1. La$_7$RuBr$_{12}$ [R$\bar{3}$, #148]: r²SCAN+rVV10 largest spin moment within a sphere 0.25 μB